DFT results

We ran DFT (PBE) on GaAl₂BP₄ (Pm) (-2% biaxial strain in the (001) plane) and found that its maximum first-shell bond length around phosphorus is 2.423 Å and its relative change in the (001) interplanar spacing is 1.623 %.

We ran r2SCAN+rVV10 on NiPS3 (C2/m) (-1% biaxial strain in the (001) plane) and found that its maximum first-shell bond length around phosphorus is 2.164 Å and its relative change in the (001) interplanar spacing is 0.375 %.